Computed values

We ran DFT-LDA on B1 baria and found that its calculated VBM–CBM gap is 1.7 eV. When it is measured, the band gap is 4.2 eV (single crystal).

When tantalum(III) nitride (Cmcm, No. 63) is calculated with HSE12, the calculated VBM–CBM gap is 0.0 eV. Experimentally, TaN (ε, hexagonal B35) has a band gap of 0 eV (a metal, no gap).

When cadmium metaphosphate (P-31m, No. 162) is calculated with SCAN+rVV10, the calculated VBM–CBM gap is 4.9 eV.

When Ba3Sc2ZrSO8 (C2/m) is calculated with HSE06 hybrid DFT, the calculated VBM–CBM gap is 0.0 eV.

We ran optB86b-vdW on ordered PbSnSeS<sub>0.5</sub>Te<sub>0.5</sub> (Cm, No. 8) (+3% biaxial strain in the (001) plane) and found that its calculated VBM–CBM gap is 0.3 eV.

We ran DD-RSH-CAM on bismuth oxyselenide (I4/mmm, No. 139) (+1% uniaxial strain along [001]) and found that its calculated VBM–CBM gap is 1.1 eV.

When AuLi2Zn (F-43m) is calculated with HSE06 hybrid DFT, the calculated VBM–CBM gap is 0.0 eV.

We ran WC on InAlN2 (P3m1) and found that its calculated VBM–CBM gap is 0.9 eV. In experiments on Al0.5In0.5N (alloy, wurtzite, P63mc), the optical gap is 2.56 eV (film, sputtered on sapphire, degenerate n-type 10^20-10^21 cm-3, Burstein-Moss shifted).